amorphous InGaZnO4 (cooled at 3 K/ps), O atom (bonded to 2 In, 1 Ga and 1 Zn; 3.70 Å from the defect) at interstitial H (charge +1; as a hydroxyl; nearest metals Ga at 2.3 Å, In at 2.5 Å, In at 2.8 Å, In at 3.1 Å and Zn at 3.2 Å) by DFT (r2SCAN) (remark: not checked against measurements; a learned potential made the glass; without the cell's charged background, about 0.2 eV higher per unit of positive charge; with the core hole its sign may differ) -> O 1s binding energy shift in the initial-state approximation, relative to the O mean in the pristine film 0.17 eV, initial-state oxygen 1s core-electron binding energy minus that of the same atom without the defect -0.05 eV